{"compound": "Si channel with a Ti₀.₇La₀.₃O₁.₅₉N₀.₁₈ dielectric", "method": "r2SCAN with hybrid band edges", "remark": "a learned potential made the glass; this method failed its lab check", "conduction band offset (Ti₀.₇La₀.₃O₁.₅₉N₀.₁₈ relative to Si) [eV]": 0.541, "valence band offset (barrier for holes) [eV]": 2.58}